Calculated properties

Si1−xGex (x = 0.25)/Si1−xGex (x = 0.46875) heterojunction, coherently strained to (001)-oriented Si0.75Ge0.25 by HSE06 + SOC (remark: the electron barrier from the first layer into the second missed its lab check) => electron barrier from the first layer into the second 0.095 eV
gold bismuth arsenide (AuBiAs) (P3m1, trigonal), 197Au Mössbauer parameters by r2SCAN => quadrupole splitting (Au) 0.87 mm/s, field gradient Vzz (Au) 8.24 ×10²¹ V/m², field gradient's asymmetry (Au) 0.00
Rb3Ag2CuCl8 (C2/m) by r2SCAN+rVV10 => energy above hull 63 meV/atom, cohesive energy 3.04 eV/atom, density 3.51 g/cm³
yttrium iridium selenide (Y6IrSe5) (C2/m, monoclinic), 193Ir Mössbauer parameters by r2SCAN => quadrupole splitting (Ir) 2.72 mm/s, field gradient Vzz (Ir) 16.9 ×10²¹ V/m², field gradient's asymmetry (Ir) 0.52
ScHfIrAu intermetallic (P4mm, tetragonal) by r2SCAN => field gradient Vzz (Au) 1.41 ×10²¹ V/m², field gradient's asymmetry (Au) 0.00, quadrupole coupling size (Au) 18.7 MHz, highest NQR line (Au) 9.35 MHz
CmIrO4 (P21/c, monoclinic), 193Ir Mössbauer parameters by r2SCAN => quadrupole splitting (Ir) 1.31 mm/s, field gradient Vzz (Ir) 7.39 ×10²¹ V/m², field gradient's asymmetry (Ir) 0.99
monoclinic LaVO4(001) on a rhombohedral Bi2Te3(0001) substrate by r2SCAN+rVV10 with HSE06 band edges => valence offset (film less substrate) -3.27 eV, conduction offset (film less substrate) 1.75 eV
PbSe2O5 (P21/c, monoclinic) by r2SCAN => rms displacement at 298 K (Pb, a) 0.132 Å, rms displacement at 298 K (Pb, b) 0.128 Å, rms displacement at 298 K (Pb, c) 0.120 Å, rms displacement at 298 K (Se, a) 0.107 Å, rms displacement at 298 K (Se, b) 0.112 Å, rms displacement at 298 K (Se, c) 0.112 Å
barium silver arsenide (BaAgAs) (P63/mmc, hexagonal) by GW (G0W0 from r2SCAN) => theoretical least direct gap 0.71 eV, theoretical band gap with spin-orbit coupling 0.66 eV, theoretical least direct gap with spin-orbit coupling 0.66 eV
CoIr (C2/m) by r2SCAN => quadrupole coupling size (Ir) 23.4 MHz, highest NQR line (Ir) 11.8 MHz
Ag7Au3Sn intermetallic (P3m1, trigonal), 197Au Mössbauer parameters by r2SCAN => quadrupole splitting (Au) 1.34 mm/s, field gradient Vzz (Au) 11.3 ×10²¹ V/m², field gradient's asymmetry (Au) 0.85
BiSb3Te6 (Cm, monoclinic), electrons in the conduction band by r2SCAN + SOC (remark: The undoped crystal's own electrons and holes change the coefficient by 10 μV/K or more up to 10¹⁸ per cm³ at 300 K, up to 10¹⁹ at 600 K and up to 10²⁰ at 900 K, and the second set's often at heavier doping and lower temperature too. Those values, of which some even have their sign reversed, hang on the gap, and on giving electrons and holes the same relaxation time. r2SCAN usually makes a gap too narrow. HSE06 gives these bands a gap of 0.12 eV) => Seebeck coefficient at 900 K (doping 1e+19 per cm³) 8 μV/K
vanadium iron aluminum silicide (VFe4AlSi2) (R-3m, rhombohedral) by HSE06 + SOC => undoped Seebeck coefficient (900 K) 564 μV/K
barium strontium silver arsenide (BaSrAg2As2) (P-3m1, trigonal) by r2SCAN + SOC (remark: The undoped crystal's own electrons and holes change the coefficient by 10 μV/K or more up to 10¹⁸ per cm³ at 600 K and up to 10¹⁹ at 900 K, and the second set's often at heavier doping and lower temperature too. Those values hang on the gap, and on giving electrons and holes the same relaxation time. r2SCAN usually makes a gap too narrow. HSE06 gives these bands a gap of 0.52 eV) => undoped Seebeck coefficient with scattering by density of states (900 K) 10 μV/K
strontium iridium indium nitride (Sr2IrInN) (P4/mmm, tetragonal), 193Ir Mössbauer parameters by r2SCAN => quadrupole splitting (Ir) -7.46 mm/s, field gradient Vzz (Ir) -48.4 ×10²¹ V/m², field gradient's asymmetry (Ir) 0.00
Ta3VMn2 (P4/mmm) by r2SCAN + SOC => magnetic anisotropy constant 0.13 MJ/m³, magnetic anisotropy energy 0.072 meV per magnetic atom
ferroelectric orthorhombic HfO2, point defect Ru_i by r2SCAN with HSE06 band edges (remark: further charges may be stable) => transition level above valence band (+3/+2) 1.76 eV, transition level below conduction band (+3/+2) 4.32 eV, transition level above valence band (+2/+1) 3.49 eV, transition level below conduction band (+2/+1) 2.59 eV
CaSnO3 (R-3), N on O's site by r2SCAN with HSE06 band edges => zero phonon line (hole capture at charge -1) 2.75 eV, relaxation energy (hole capture at charge -1) 0.93 eV, mean phonon energy (hole capture at charge -1) 54 meV, lower bound on the Huang Rhys factor (hole capture at charge -1) 17.3, classical barrier to nonradiative capture (hole capture at charge -1) 0.89 eV, emission peak if radiative (hole capture at charge -1) 1.81 eV
MnCuAu4 intermetallic (P4/mmm, tetragonal) by r2SCAN + SOC => magnetic anisotropy energy -1.0 meV per magnetic atom
Ca4Pt3Au (Pmm2) by r2SCAN => field gradient Vzz (Au) 19.9 ×10²¹ V/m², field gradient's asymmetry (Au) 0.38, quadrupole coupling size (Au) 263 MHz, highest NQR line (Au) 135 MHz
gallium aluminum antimonide (GaAl4Sb5) (Imm2, orthorhombic) by HSE06 + SOC => undoped Seebeck coefficient (a, 600 K) -442 μV/K, undoped Seebeck coefficient (b, 600 K) 71 μV/K, undoped Seebeck coefficient (b, 900 K) 13 μV/K, undoped Seebeck coefficient (c, 600 K) -186 μV/K
Na2CuP (Cmcm) by r2SCAN shifted to the HSE06 gap => direct absorption at 589 nm 35 per μm
CdO (Fm-3m), S on O's site, in the growth that favours it most by r2SCAN with HSE06 band edges (remark: further charges may be stable) => formation energy with Fermi level at valence band top (charge +2) 1.09 eV, formation energy with Fermi level at valence band top (charge +1) 1.19 eV, formation energy with Fermi level at valence band top (charge 0) 1.11 eV
Ag2SnTeS2 (Imm2, orthorhombic) by GW (G0W0 from r2SCAN) => theoretical band gap 1.06 eV
Y6VBi2 intermetallic (P-62m, hexagonal) by r2SCAN => Curie temperature 665 K
LaAlTeO6 (P-31c, trigonal), holes in the valence band by HSE06 + SOC => Seebeck coefficient at 600 K (doping 1e+18 per cm³) 828 μV/K, Seebeck coefficient at 600 K (doping 1e+19 per cm³) 630 μV/K, Seebeck coefficient at 600 K (doping 1e+20 per cm³) 432 μV/K, Seebeck coefficient at 600 K (doping 1e+21 per cm³) 235 μV/K
AgCuAl2S4 (I-42m), neutral Al vacancy, Al-rich by r2SCAN (remark: ends as Cu on Al's site beside a vacancy of Cu) => formation energy 3.87 eV
Co2Pt intermetallic (C2/m, monoclinic) by r2SCAN + SOC => orbital moments (spins along [0.96 0 1], Pt) 0.089 μB, orbital moments (spins along b, Pt) 0.103 μB
TiGe2O6 (C2/c, monoclinic), point defect Al_Ge, in the growth regime where the defect forms most readily by r2SCAN with HSE06 band edges => formation energy with Fermi level in mid gap 1.06 eV
NiRh2Ir intermetallic (P4mm, tetragonal), 193Ir Mössbauer parameters by r2SCAN => quadrupole splitting (Ir) 0.74 mm/s, field gradient Vzz (Ir) 4.78 ×10²¹ V/m², field gradient's asymmetry (Ir) 0.00
RbOsOBr4 (C2/m) by HSE06 => theoretical band gap 0.49 eV
potassium yttrium mercury chloride (KYHgCl6) (P-31c, trigonal) by r2SCAN+rVV10 => field gradient Vzz (Y) -0.02 ×10²¹ V/m²